Simulation summary

Q: What does r2SCAN give for Ba3In(BO3)3 (R-3)?
A: The isochoric specific heat at 298 K is 0.393 J/(g K).

Task: estimate the HSE06 with spin–orbit coupling result for hole-type charge carriers in zinc-blende PoZn.
Answer: Seebeck coefficient at 600 K (doping 1e+18 per cm³) -49 μV/K, Seebeck coefficient at 600 K (doping 1e+19 per cm³) 106 μV/K and Seebeck coefficient at 600 K (doping 1e+20 per cm³) 129 μV/K